When interstitial Ru in diamond cubic Si [Fd-3m] (charge 0, spin 1, about Td symmetry) is calculated with HSE06, the total ruthenium spin population is 1.14 electrons and the total silicon spin population is 0.86 electrons.